Computed values

Crystal	Functional	Energy change from the start [eV]
Si: the Si(001) surface with 2 As, 1 P and 1 H added, structure ad9586	PBEsol	-3.17